Formula, Symmetry, Method, Optical dielectric constant
Ba2BiNbO6, R-3, r²SCAN, 5.48